Simulation summary

Within r²SCAN+rVV10, a 4-atom Ni cluster on hydroxylated monoclinic HfO2(-111), with 2.3 terminal OH and 2.3 bridging OH per nm² (lowest form found, unreacted with the surface) (remark: this method missed its lab check; rests on an intact structure that is metastable against reacting with the surface) is found to have an energy to detach one atom as an isolated adatom of 0.73 eV.

Within r²SCAN+rVV10, Sb_6 cluster on the clean ZrN(100) surface (lowest-energy isomer identified, without surface reaction) (remark: this method missed its lab check; the program warned about an electronic state; the flat form isn't level) is found to have an energy to detach one atom as an isolated adatom of -0.26 eV.